compound & symmetry & system & functional & work function Φ [eV] \\
\hline
ScRuP & No. 62 & (210) face & r²SCAN & 4.07 \\
TiTaSe & No. 129 & (001) face & vdW-DF-cx & 4.12 \\
Nb4NiSi & No. 124 & (332) face, NSP calculation & r²SCAN & 4.23 \\
TaSe4 & P4/mcc & (110) surface & r²SCAN & 4.10 \\
V5Si3 & I4/mcm & (321) surface & PBEsol & 4.31 \\
Ba3Zn2Ga & No. 15 & (010) face & PBEsol & 1.98 \\
Li4Ag4In & No. 164 & (11-20) face & r²SCAN & 3.66 \\
Ta6MnAl6 & R-3m & (01-12) surface & r²SCAN & 4.23 \\
ThPtSi & No. 109 & (110) face & r²SCAN & 3.66 \\
CdAl5 & P6/mmm & (20-21) surface & r2SCAN+rVV10 & 4.19 \\
ThCo2Ni3 & Cmmm & (201) surface & r²SCAN & 3.98 \\
Ta5Ga3 & No. 140 & (301) face & r²SCAN & 4.24 \\
TaNb2C3 & Immm & (010) surface & r²SCAN & 3.62 \\
Ni3B & No. 62 & (010) face, NSP calculation & LDA & 4.70 \\
LiPd2Ag3 & No. 65 & (110) face & r²SCAN & 3.72 \\
Sc4C5 & No. 55 & (110) face & r2SCAN+rVV10 & 3.95 \\